Simulation summary

Q: What does ωB97M-V/SMD//B3LYP-D4 give for the second transition state in the aqueous cleavage of the Si-O bond of Si(CH2Cl)(OH)2-OSiH3 (a cluster model of a low-k film or a silane's monolayer) by H3PO4 (3 further explicit waters, etchant at 1 mol/L, associative path; at this point: Si-O breaks and H transfer)?
A: The Wiberg index of the scissile Si–O bond to the leaving group is 0.38, the IAO net charge q(Si) of the central atom is 1.79 e and the IAO charge on the leaving O is -0.91 e.

Task: estimate the ωB97M-V/SMD//B3LYP-D4 result for the second intermediate in the aqueous cleavage of the Si-O bond of SiF2-O in the ring SiF2O(SiH2O)2 (a cluster model of strained SiO2) by water (helped by H3PO4) (3 further explicit waters, etchant at 1 mol/L, associative path; at this point: adduct).
Answer: Wiberg index of the scissile Si–O bond to the leaving group 0.52, IAO net charge q(Si) of the central atom 1.95 e and IAO charge on the leaving O -1.00 e